Within WC, a neutral Mo-on-Nb antisite (next to 6 Nb and 2 W) in TaNb3W3Mo [R3m] (32-atom cell, from the pure elements) (remark: doubtful: it includes the strain energy of another functional's geometry) is found to have a defect formation energy of -0.21 eV.